At the ωB97M-V with measured sublimation enthalpies level, the reaction WH2Cp2(g) + 4 H2(g) → W(s) + 5 C2H4(g) (remark: this method missed its lab check) shows a reaction enthalpy at 298 K of -0.44 eV.
According to ωB97M(2) with measured sublimation enthalpies, the reaction Ru(hfac)2(CO)2(g) + 8 chd(g) → Ru(s) + 9 C6H6(g) + 6 CO(g) + 12 HF(g) (chd: 1,3-cyclohexadiene, hfac: hexafluoroacetylacetonate) (remark: the same calculation in ωB97M-V missed its lab check) has a reaction enthalpy at 298 K of -4.63 eV.